Simulation summary

Within r²SCAN, bcc indium metal (remark: doubtful) is found to have a density of states within about 0.4 eV of the Fermi energy of 0.505 states/eV per atom.
Within HSE06@PBE, hexagonal Sr3GaN3 (P6_3/m) is found to have a calculated smallest direct gap of 1.631 eV.